Computed values

r²SCAN's harmonic phonons, and in part a learned potential's expansion of a structure that it relaxed and DFT didn't run on BaYCuSe3 in Cmcm finished: zero-point renormalization of the band gap (r2SCAN phonons) = -78 meV, vibrational correction to the static bandgap at 300 K from r2SCAN lattice dynamics = -118 meV, dE_g/dT near 300 K (r2SCAN phonons) = -0.207 meV/K
r²SCAN's harmonic phonons, and in part a learned potential's expansion of a structure that it relaxed and DFT didn't run on LiMgInTe3 in Cc, no. 9 finished: zero-point renormalization of the band gap (r2SCAN phonons) = -111 meV, vibrational correction to the static bandgap at 300 K from r2SCAN lattice dynamics = -307 meV, dE_g/dT near 300 K (r2SCAN phonons) = -0.853 meV/K